Calculated properties

gaseous VCl3(NCO), name: trichloro(isocyanato)vanadium / ωB97M-V//ωB97X-D3(BJ) / V 3d share of the orbital emptied by vertical ionization 68 % / Cl 3p share of the orbital emptied by vertical ionization 22 % / root-mean-square radius of the orbital emptied by vertical ionization 1.4 Å
gaseous VI3, name: vanadium triiodide / ωB97M-V//ωB97X-D3(BJ) (remark: spin-contaminated) / V 3d share of the orbital emptied by vertical ionization 63 % / I 5p share of the orbital emptied by vertical ionization 35 % / root-mean-square radius of the orbital emptied by vertical ionization 1.7 Å
gaseous VCl4, name: vanadium tetrachloride / ωB97M-V//ωB97X-D3(BJ) / V 3d share of the orbital emptied by vertical ionization 68 % / Cl 3p share of the orbital emptied by vertical ionization 29 % / root-mean-square radius of the orbital emptied by vertical ionization 1.4 Å